Computed values

rev-vdW-DF2 gives an ordered monolayer of the phosphonic acid C6H7O3P (R-PO(OH)2 → RPO3* + H2, R = phenyl) on unmodified aluminum (111) (remark: not checked against measurements; a thicker slab binds a little more weakly; a small difference, which magnifies errors; at one density or more, the molecules pull a cation off the surface, and may etch it) a ΔE per added molecule (4.15 → 4.84 molecules/nm², ΔE < 0 favorable) of -8.2 eV.